Computed values

Q: What does HSE06 give for Fe2VO5 (C2/c)?
A: The average volume per atom is 12.2 Å³ per atom.

Task: estimate the HSE06 result for NaAgFe2S4 (Pc).
Answer: calculated minimum direct band gap 2.31 eV

Task: estimate the r²SCAN+rVV10 result for MgNi2Bi (P3).
Answer: calculated density 8.46 g/cc, energy above the convex hull of competing phases 60 meV atom⁻¹, cohesive energy 3.64 eV atom⁻¹ and density of states at the Fermi energy 0.59 per eV per atom

Task: estimate the r2SCAN result for TiTa2AgZnSn2Ge (Pbcm).
Answer: calculated energy gap 0.00 eV